DFT results

Formula	Symmetry	System	Theory	γ_surf [J/m^2]
L12 ScGa3	-	(100)-oriented surface	r²SCAN	1.1
Ag2ZnSiSe4	I-4	(110) surface	r²SCAN+rVV10	0.6
Zr3AuS	Cmcm	(130)-oriented surface	r²SCAN+rVV10	1.4
Sm2Pd5Cu5	Pmmm	(012) surface	r²SCAN	1.6